Relaxed structures from a DFT study of Al on Hf's site next to Ta on Hf's site in HfO2 (Pca21)

They can include metastable forms and reference structures, such as a clean host or a free molecule. Learned potentials proposed many of the starting structures, and made any amorphous part.

A periodic cell (AlHf46O96Ta, charge -1, net moment 1 μB), relaxed in DD-r2SCAN (21.2% exact exchange):
144
Lattice="-5.2256 -10.0338 5.043 -5.2256 5.0169 -10.086 5.2256 -5.0169 -10.086" pbc="T T T"
Hf -0.154 -1.085 -17.729
O -1.408 -4.824 -16.383
O -1.38 0.206 -16.437
O -0.704 -2.151 -15.887
Hf -2.452 -6.188 -15.111
Hf 0.154 -3.825 -15.132
Hf -2.43 -1.158 -15.149
Al -4.894 -8.72 -14.942
O -3.819 -5.195 -13.856
O -1.209 -4.816 -13.859
O -3.822 -0.198 -13.87
O -1.212 0.193 -13.892
O -4.521 -7.853 -13.311
O -1.914 -7.163 -13.301
O -4.531 -2.857 -13.308
O 0.682 -2.844 -13.333
O -1.918 -2.154 -13.334
Hf -2.769 -8.851 -12.593
Hf -5.382 -6.186 -12.587
Hf -0.168 -6.183 -12.593
Hf 2.425 -3.866 -12.596
Hf -2.779 -3.836 -12.596
Hf -0.169 -1.163 -12.609
Hf -2.796 1.175 -12.614
O 3.616 -5.061 -11.476
O -4.006 -10.225 -11.354
O -1.405 0.197 -11.358
O -1.395 -9.842 -11.327
O -4.018 -5.202 -11.331
O 1.134 -5.184 -11.329
O -1.429 -4.827 -11.333
O -4.013 -0.183 -11.346
O -3.315 -7.87 -10.787
O -5.913 -7.163 -10.767
O -0.717 -7.185 -10.785
O 1.895 -2.863 -10.797
O -3.322 -2.847 -10.792
O -5.924 -2.156 -10.769
O -0.712 -2.16 -10.811
O -3.331 2.194 -10.821
Hf -2.433 -11.208 -10.068
Hf -5.046 -8.861 -10.084
Hf 0.173 -8.861 -10.063
Hf -2.447 -6.187 -10.069
Ta 2.799 -6.175 -10.072
Hf -5.07 -3.852 -10.064
Hf 0.153 -3.849 -10.078
Hf -2.448 -1.162 -10.087
Hf -5.065 1.169 -10.083
O 4.082 -4.709 -8.946
O -3.82 -10.219 -8.829
O -1.198 -9.863 -8.793
O -3.827 -5.206 -8.809
O 1.405 -5.229 -8.813
O -6.442 -4.826 -8.803
O -1.214 -4.831 -8.813
O -3.827 -0.183 -8.82
O -6.441 0.211 -8.812
O -1.217 0.197 -8.837
O -1.917 -12.201 -8.254
O -4.519 -7.88 -8.259
O 0.708 -7.871 -8.259
O -7.135 -7.182 -8.269
O -1.909 -7.189 -8.264
O 3.306 -7.103 -8.307
O -4.528 -2.851 -8.264
O 0.709 -2.858 -8.281
O -1.909 -2.165 -8.29
O -4.522 2.201 -8.302
O -7.158 -2.156 -8.237
Hf 2.449 -8.846 -7.557
Hf -0.164 -6.183 -7.554
Hf 2.469 -3.851 -7.602
Hf -2.784 -3.842 -7.552
Hf -5.406 -1.17 -7.551
Hf -0.164 -1.169 -7.576
Hf -2.79 1.183 -7.559
Hf -0.169 -11.266 -7.495
Hf -2.769 -8.884 -7.544
Hf -5.405 -6.193 -7.546
Hf -8.071 -3.841 -7.492
O -4.013 -10.228 -6.31
O 1.217 -10.218 -6.292
O -1.394 -9.905 -6.272
O -4.022 -5.206 -6.291
O 1.223 -5.202 -6.304
O -6.661 -4.838 -6.287
O -1.402 -4.831 -6.296
O -4.025 -0.176 -6.306
O -1.398 0.191 -6.323
O -9.367 -5.098 -6.239
O 1.914 -7.866 -5.752
O -0.702 -7.191 -5.752
O -3.321 -2.848 -5.763
O -0.697 -2.165 -5.786
O -0.669 -12.355 -5.7
O -3.302 -7.879 -5.745
O -5.933 -7.172 -5.736
O -8.571 -2.854 -5.676
O 1.93 -2.863 -5.749
O -5.934 -2.164 -5.746
O -3.306 2.158 -5.744
Hf -2.403 -11.274 -5.017
Hf -5.053 -8.865 -5.048
Hf 0.172 -8.866 -5.026
Hf -7.715 -6.16 -5.026
Hf -2.442 -6.185 -5.028
Hf -5.059 -3.844 -5.027
Hf 0.177 -3.833 -5.033
Hf -2.435 -1.166 -5.04
O -3.821 -10.235 -3.793
O -1.198 -9.844 -3.768
O -3.819 -5.206 -3.768
O -9.046 -5.131 -3.789
O -6.433 -4.819 -3.768
O -1.202 -4.845 -3.78
O -3.827 -0.198 -3.781
O -1.204 0.2 -3.806
O -1.897 -2.199 -3.3
O -1.929 -12.152 -3.174
O -4.53 -7.879 -3.23
O -7.153 -7.157 -3.225
O -1.911 -7.189 -3.228
O -4.531 -2.853 -3.239
O 0.697 -2.855 -3.233
Hf -2.779 -8.88 -2.526
Hf -5.391 -6.185 -2.513
Hf -0.172 -6.189 -2.509
Hf -2.772 -3.827 -2.504
Hf -0.18 -1.14 -2.472
O -4.009 -10.233 -1.258
O -1.412 -4.85 -1.254
O -1.404 -9.833 -1.244
O -4.019 -5.204 -1.242
O -3.311 -7.872 -0.725
O -5.927 -7.187 -0.716
O -3.334 -2.82 -0.742
O -0.734 -2.216 -0.722
Hf -2.445 -11.202 0.017
Hf -5.053 -8.872 -0.005
Hf -2.46 -6.197 0.023
O -3.824 -10.228 1.29
O -3.812 -5.193 1.281
O -4.516 -7.856 1.773

A periodic cell (AlHf46O96Ta, charge +1, net moment 1 μB), relaxed in r2SCAN:
144
Lattice="-5.2462 -10.0603 5.0588 -5.2462 5.0301 -10.1176 5.2462 -5.0301 -10.1176" pbc="T T T"
Hf -0.181 -1.178 -17.696
O -1.415 -4.831 -16.452
O -1.466 0.195 -16.413
O -0.709 -2.159 -15.879
Hf -2.451 -6.197 -15.179
Hf 0.157 -3.848 -15.176
Hf -2.478 -1.167 -15.157
O -3.836 -5.217 -13.912
O -1.212 -4.842 -13.912
O -3.808 -0.132 -13.907
O -1.198 0.193 -13.886
O -1.91 -7.214 -13.377
O 0.701 -2.865 -13.359
O -4.533 -2.841 -13.371
O -1.924 -2.161 -13.353
O -4.547 -7.888 -13.348
Hf -2.798 -8.88 -12.628
Hf -5.431 -6.21 -12.637
Hf -0.173 -6.214 -12.644
Hf -2.793 -3.857 -12.638
Hf 2.463 -3.852 -12.636
Hf -0.16 -1.172 -12.631
Hf -2.769 1.193 -12.618
O -4.055 -10.253 -11.364
O -1.419 -9.883 -11.374
O -4.05 -5.219 -11.379
O 1.218 -5.229 -11.373
O -1.409 -4.846 -11.386
O 3.84 -4.829 -11.367
O -4.02 -0.203 -11.378
O -1.404 0.19 -11.355
O -0.708 -7.212 -10.859
O 1.921 -2.845 -10.854
O -5.956 -2.166 -10.884
O -3.345 -7.885 -10.83
O -6 -7.217 -10.826
O -3.314 -2.874 -10.811
O -0.698 -2.167 -10.828
O -3.317 2.173 -10.814
Hf -2.462 -11.239 -10.11
Hf -5.088 -8.889 -10.098
Hf 0.175 -8.883 -10.117
Hf -2.449 -6.207 -10.106
Hf 2.798 -6.201 -10.107
Hf 0.172 -3.864 -10.128
Hf -5.088 -3.84 -10.127
Hf -2.451 -1.179 -10.108
Hf -5.06 1.178 -10.119
O -1.213 -9.878 -8.851
O -1.2 -4.825 -8.855
O -6.461 0.197 -8.885
O -3.827 -10.254 -8.841
O -3.845 -5.232 -8.847
O 1.41 -5.232 -8.817
O -6.463 -4.825 -8.849
O 4.027 -4.832 -8.83
O -3.826 -0.19 -8.843
O -1.194 0.19 -8.833
O 0.725 -2.842 -8.36
O -1.914 -12.231 -8.299
O -4.537 -7.893 -8.285
O 0.69 -7.891 -8.301
O -7.167 -7.185 -8.299
O -1.902 -7.225 -8.34
O 3.326 -7.2 -8.298
O -4.549 -2.856 -8.301
O -7.165 -2.159 -8.32
O -1.898 -2.167 -8.278
O -4.537 2.161 -8.282
Hf -0.166 -11.232 -7.581
Hf -2.77 -8.889 -7.608
Hf 2.44 -8.884 -7.602
Hf -5.419 -6.197 -7.586
Hf -2.802 -3.858 -7.614
Hf -8.036 -3.84 -7.574
Hf -5.418 -1.158 -7.598
Hf -0.133 -1.191 -7.607
Hf -2.786 1.157 -7.564
Hf -0.166 -6.179 -7.545
Hf 2.391 -3.861 -7.546
O -1.634 -5.074 -6.433
O -4.027 -10.195 -6.306
O 1.218 -10.246 -6.325
O -1.413 -9.853 -6.311
O -9.275 -5.219 -6.304
O -4.083 -5.224 -6.286
O -6.665 -4.831 -6.314
O -4.039 -0.199 -6.309
O -1.398 0.066 -6.3
O 1.08 -5.11 -6.246
O -0.698 -12.215 -5.751
O 1.89 -7.857 -5.803
O -5.95 -7.207 -5.777
O -8.571 -2.852 -5.77
O -3.233 -2.871 -5.77
O -0.552 -2.472 -5.759
O -5.926 -2.166 -5.784
O -3.312 2.146 -5.758
O -3.293 -7.785 -5.745
O -0.738 -7.197 -5.712
O 1.801 -2.821 -5.694
Hf 0.174 -8.896 -5.05
Ta -2.442 -6.185 -5.082
Hf -5.081 -3.85 -5.055
Hf 0.163 -13.919 -5.041
Hf -2.454 -11.238 -5.042
Hf -5.095 -8.88 -5.041
Hf -7.694 -6.195 -5.044
Hf -2.478 -1.166 -4.999
Al 0.383 -3.873 -4.826
O -1.107 -4.818 -3.974
O -3.832 -10.239 -3.778
O -1.216 -9.854 -3.779
O -9.069 -5.215 -3.776
O -3.734 -5.239 -3.837
O -6.413 -4.856 -3.788
O -3.834 -0.198 -3.79
O -1.202 0.183 -3.786
O -1.93 -7.139 -3.31
O -4.522 -2.871 -3.26
O -1.945 -12.226 -3.212
O -4.534 -7.887 -3.24
O -7.164 -7.212 -3.235
O 0.695 -2.882 -3.217
O -1.915 -2.144 -3.219
Hf -0.142 -6.155 -2.59
Hf -2.757 -3.842 -2.55
Hf -2.782 -8.861 -2.529
Hf -5.417 -6.222 -2.508
Hf -0.145 -1.187 -2.509
O -4.038 -10.253 -1.256
O -1.417 -9.857 -1.258
O -4.026 -5.217 -1.29
O -1.386 -4.831 -1.33
O -3.327 -7.885 -0.721
O -5.962 -7.231 -0.729
O -3.312 -2.869 -0.722
O -0.693 -2.16 -0.69
Hf -2.454 -11.194 0.021
Hf -5.072 -8.892 0.017
Hf -2.44 -6.192 -0.026
O -3.835 -10.244 1.283
O -3.838 -5.227 1.25
O -4.546 -7.889 1.817

A periodic cell (AlHf46O96Ta), relaxed in r2SCAN:
144
Lattice="-5.2462 -10.0603 5.0588 -5.2462 5.0301 -10.1176 5.2462 -5.0301 -10.1176" pbc="T T T"
Hf -0.18 -1.183 -17.688
O -1.42 -4.829 -16.454
O -1.455 0.177 -16.418
O -0.711 -2.17 -15.873
Hf -2.459 -6.194 -15.179
Hf 0.173 -3.864 -15.179
Hf -2.486 -1.155 -15.151
O -3.836 -5.208 -13.909
O -1.215 -4.837 -13.915
O -3.818 -0.127 -13.915
O -1.197 0.198 -13.888
O -1.911 -7.209 -13.378
O 0.702 -2.868 -13.361
O -4.533 -2.83 -13.376
O -1.926 -2.153 -13.352
O -4.541 -7.886 -13.347
Hf -0.163 -6.206 -12.655
Hf 2.459 -3.873 -12.654
Hf -2.794 -8.881 -12.629
Hf -5.424 -6.205 -12.634
Hf -2.793 -3.851 -12.636
Hf -0.16 -1.174 -12.632
Hf -2.78 1.184 -12.636
O -4.05 -10.249 -11.364
O -1.417 -9.877 -11.367
O -4.04 -5.213 -11.38
O 1.222 -5.229 -11.372
O -1.403 -4.841 -11.389
O 3.837 -4.824 -11.364
O -4.028 -0.197 -11.39
O -1.41 0.19 -11.357
O -0.7 -7.203 -10.855
O 1.921 -2.845 -10.853
O -5.959 -2.165 -10.894
O -3.327 -7.888 -10.824
O -5.95 -7.2 -10.819
O -3.318 -2.87 -10.815
O -0.699 -2.172 -10.835
O -3.325 2.173 -10.826
Hf -2.459 -11.239 -10.106
Hf -5.082 -8.883 -10.1
Hf 0.174 -8.876 -10.115
Hf -2.444 -6.201 -10.105
Hf 2.799 -6.196 -10.102
Hf 0.178 -3.861 -10.122
Hf -5.096 -3.838 -10.13
Hf -2.448 -1.179 -10.108
Hf -5.064 1.178 -10.123
O -1.2 -4.823 -8.855
O -3.834 -0.191 -8.857
O -6.464 0.198 -8.887
O -3.826 -10.254 -8.837
O -1.213 -9.876 -8.843
O -3.843 -5.228 -8.843
O 1.414 -5.231 -8.813
O -6.458 -4.825 -8.843
O 4.037 -4.838 -8.829
O -1.197 0.171 -8.819
O -1.917 -12.235 -8.298
O -4.537 -7.894 -8.284
O 0.686 -7.887 -8.297
O -7.165 -7.185 -8.288
O -1.905 -7.225 -8.339
O 3.327 -7.202 -8.298
O -4.567 -2.854 -8.311
O 0.716 -2.842 -8.346
O -7.173 -2.159 -8.327
O -1.928 -2.17 -8.286
O -4.539 2.161 -8.291
Hf -0.171 -11.236 -7.576
Hf -2.772 -8.886 -7.601
Hf 2.435 -8.881 -7.602
Hf -5.424 -6.203 -7.583
Hf -2.824 -3.851 -7.598
Hf -8.036 -3.843 -7.58
Hf -5.423 -1.157 -7.598
Hf -2.789 1.148 -7.568
Hf -0.169 -6.168 -7.543
Hf 2.394 -3.845 -7.518
Hf -0.165 -1.242 -7.513
O -1.653 -5.074 -6.436
O -4.035 -10.198 -6.302
O 1.212 -10.238 -6.322
O -1.42 -9.853 -6.305
O -9.279 -5.218 -6.305
O -4.1 -5.24 -6.277
O 1.045 -5.072 -6.254
O -6.676 -4.837 -6.309
O -4.036 -0.203 -6.327
O -1.406 0.129 -6.291
O 1.882 -7.84 -5.81
O -5.952 -7.215 -5.763
O -3.344 -2.884 -5.776
O -8.579 -2.85 -5.771
O -5.96 -2.165 -5.792
O -3.318 2.157 -5.766
O -0.697 -12.21 -5.745
O -3.296 -7.789 -5.74
O -0.743 -7.19 -5.711
O 1.897 -2.849 -5.704
O -0.674 -2.338 -5.734
Ta -2.456 -6.18 -5.08
Hf -5.103 -3.846 -5.057
Hf 0.161 -13.919 -5.04
Hf -2.463 -11.237 -5.034
Hf -5.101 -8.898 -5.018
Hf 0.169 -8.886 -5.048
Hf -7.698 -6.205 -5.042
Hf -2.41 -1.245 -5.041
Al 0.352 -3.724 -4.9
O -1.132 -4.788 -3.981
O -3.819 -10.231 -3.773
O -1.21 -9.848 -3.776
O -9.07 -5.216 -3.776
O -3.754 -5.247 -3.833
O -6.431 -4.86 -3.776
O -3.829 -0.214 -3.799
O -1.198 0.183 -3.779
O -1.933 -7.132 -3.313
O -1.937 -12.222 -3.209
O -4.538 -7.886 -3.23
O -7.165 -7.217 -3.232
O -4.54 -2.885 -3.244
O 0.701 -2.856 -3.247
O -1.925 -2.143 -3.2
Hf -0.147 -6.129 -2.618
Hf -2.766 -3.846 -2.554
Hf -2.784 -8.867 -2.526
Hf -5.42 -6.22 -2.505
Hf -0.148 -1.177 -2.513
O -4.029 -10.243 -1.252
O -1.417 -9.864 -1.257
O -4.026 -5.214 -1.287
O -1.387 -4.827 -1.334
O -3.33 -7.879 -0.719
O -5.955 -7.214 -0.715
O -3.31 -2.87 -0.712
O -0.693 -2.157 -0.693
Hf -2.459 -11.229 0.014
Hf -5.074 -8.894 0.016
Hf -2.439 -6.192 -0.031
O -3.828 -10.24 1.279
O -3.84 -5.225 1.253
O -4.549 -7.889 1.823

A periodic cell (AlHf46O96Ta, charge -1, net moment 1 μB), relaxed in r2SCAN:
144
Lattice="-5.2462 -10.0603 5.0588 -5.2462 5.0301 -10.1176 5.2462 -5.0301 -10.1176" pbc="T T T"
Hf -0.156 -1.088 -17.789
O -1.389 0.207 -16.488
O -1.418 -4.835 -16.432
O -0.706 -2.158 -15.937
Hf -2.46 -6.202 -15.16
Hf 0.155 -3.833 -15.182
Hf -2.439 -1.161 -15.2
Al -4.909 -8.747 -14.997
O -3.828 -5.21 -13.897
O -1.208 -4.826 -13.9
O -3.833 -0.201 -13.912
O -1.213 0.195 -13.934
O -4.539 -7.872 -13.355
O 0.684 -2.851 -13.374
O -1.927 -2.161 -13.376
O -1.923 -7.182 -13.343
O -4.55 -2.863 -13.349
Hf -0.17 -1.165 -12.651
Hf -2.808 1.178 -12.657
Hf -2.78 -8.874 -12.634
Hf -5.403 -6.204 -12.629
Hf -0.169 -6.198 -12.635
Hf 2.434 -3.874 -12.637
Hf -2.79 -3.845 -12.637
O 3.623 -5.077 -11.508
O -4.026 -10.255 -11.389
O -1.405 -9.867 -11.36
O -4.038 -5.217 -11.364
O 1.133 -5.204 -11.359
O -1.44 -4.837 -11.367
O -4.033 -0.183 -11.379
O -1.416 0.201 -11.392
O -3.346 2.206 -10.86
O -3.327 -7.89 -10.821
O -5.935 -7.184 -10.802
O -0.717 -7.206 -10.818
O -3.333 -2.853 -10.825
O 1.904 -2.872 -10.83
O -5.946 -2.163 -10.802
O -0.713 -2.166 -10.846
Hf -2.442 -11.238 -10.102
Hf -5.066 -8.885 -10.119
Hf 0.173 -8.884 -10.095
Hf -2.456 -6.204 -10.102
Ta 2.806 -6.192 -10.103
Hf -5.09 -3.862 -10.098
Hf 0.152 -3.857 -10.112
Hf -2.457 -1.165 -10.121
Hf -5.085 1.172 -10.116
O 4.099 -4.718 -8.973
O -3.83 -10.247 -8.856
O -1.217 0.199 -8.861
O -1.198 -9.888 -8.818
O 1.413 -5.251 -8.839
O -3.836 -5.222 -8.834
O -6.461 -4.837 -8.828
O -1.214 -4.842 -8.838
O -3.837 -0.185 -8.846
O -6.462 0.214 -8.837
O -1.927 -12.235 -8.282
O -4.539 -7.9 -8.285
O 0.71 -7.891 -8.284
O -7.163 -7.203 -8.295
O -1.918 -7.21 -8.29
O 3.318 -7.125 -8.335
O -4.547 -2.858 -8.29
O 0.711 -2.866 -8.307
O -7.187 -2.163 -8.263
O -1.917 -2.172 -8.316
O -4.54 2.208 -8.328
Hf -2.781 -8.908 -7.57
Hf 2.458 -8.871 -7.582
Hf -5.427 -6.211 -7.571
Hf -0.167 -6.2 -7.578
Hf -2.796 -3.852 -7.577
Hf 2.479 -3.864 -7.631
Hf -5.428 -1.173 -7.577
Hf -0.164 -1.173 -7.601
Hf -2.801 1.185 -7.583
Hf -0.171 -11.296 -7.519
Hf -8.102 -3.849 -7.518
O -4.034 -10.257 -6.328
O 1.216 -10.246 -6.31
O -1.405 -9.929 -6.289
O -4.044 -5.22 -6.307
O 1.223 -5.217 -6.323
O -9.423 -5.097 -6.253
O -6.696 -4.851 -6.304
O -1.414 -4.842 -6.314
O -4.045 -0.178 -6.323
O -1.408 0.192 -6.339
O -3.314 -7.899 -5.763
O 1.923 -7.885 -5.77
O -5.955 -7.193 -5.752
O -0.703 -7.21 -5.768
O -3.332 -2.854 -5.78
O 1.94 -2.87 -5.768
O -5.956 -2.171 -5.765
O -0.697 -2.172 -5.804
O -3.318 2.165 -5.762
O -0.672 -12.389 -5.723
O -8.601 -2.856 -5.698
Hf -5.072 -8.889 -5.065
Hf 0.178 -3.843 -5.051
Hf -2.444 -1.17 -5.057
Hf -2.41 -11.305 -5.035
Hf 0.172 -8.889 -5.044
Hf -7.743 -6.179 -5.041
Hf -2.452 -6.201 -5.044
Hf -5.079 -3.853 -5.044
O -3.831 -10.264 -3.803
O -1.198 -9.869 -3.777
O -3.83 -5.222 -3.776
O -9.077 -5.147 -3.8
O -1.202 -4.856 -3.79
O -6.453 -4.83 -3.777
O -3.836 -0.199 -3.79
O -1.202 0.203 -3.812
O -4.55 -2.858 -3.25
O -1.906 -2.204 -3.309
O -1.936 -12.186 -3.187
O -4.549 -7.899 -3.239
O -7.182 -7.178 -3.236
O -1.921 -7.208 -3.237
O 0.698 -2.862 -3.243
Hf -2.789 -8.903 -2.535
Hf -5.41 -6.201 -2.522
Hf -0.173 -6.205 -2.519
Hf -2.783 -3.835 -2.514
Hf -0.179 -1.142 -2.481
O -4.029 -10.262 -1.259
O -1.421 -4.861 -1.257
O -1.414 -9.858 -1.245
O -4.039 -5.218 -1.242
O -3.322 -7.892 -0.726
O -5.949 -7.207 -0.718
O -3.341 -2.824 -0.744
O -0.736 -2.219 -0.719
Hf -2.454 -11.232 0.015
Hf -5.072 -8.895 -0.007
Hf -2.469 -6.213 0.02
O -3.833 -10.259 1.299
O -3.821 -5.208 1.288
O -4.536 -7.876 1.777
